First-principles data

Calculations on a neutral Hg-on-Zn antisite (site 4 of 5) in Hg3Zn5S4Se4 [Pm] (32-atom cell, from the pure elements) with PBEsol yield an energy of formation of 1.1 eV.
Calculations on a thin film exposing the (11-20) face of Y2PtTe (about 10 Å thick (on the ordered crystal's own axes), with Sn for the outermost Pt) with r2SCAN yield a work function φ of 3.8 eV.
Calculations on the (10-10) surface of SrPb2Te3 [P-3m1] (11.9 Å film) with PBEsol yield a γ_surf of 0.5 J/m².
Calculations on a 2D sheet of Bi2Sb3GaTe9 [Cm] (1 layer) with r²SCAN+D3(BJ) yield a ΔEf of -0.1 eV per atom.
With r2SCAN, we obtain for the cesium dibromoiodide(11-20) surface [R-3m] (9.6 Å film) a theoretical energy gap of 2.0 eV.
Calculations on the Ta5Mn4Rh(110) surface [P4/mmm] (8.5 Å film) with PBEsol yield a work function φ of 4.7 eV.
Calculations on BaSn3 [I4/mmm] with r2SCAN yield a ΔEf of -0.5 eV per atom. Experimentally, BaSn3 (P63/mmc) has a formation enthalpy of -194.6 kJ/mol.
Calculations on BaMgSeSO8 [R3] with PBEsol yield a one-third of the trace of the high-frequency dielectric tensor of 2.981, a n∞ (orientational average) of 1.727 and an extraordinary minus ordinary refractive index of -0.054.